DFT results

Formula	Space group	Theory	Theoretical band-gap energy [eV]
In4SeS3	No. 31	HSE06	1.49
La2PdCu	No. 38	r2SCAN	0.00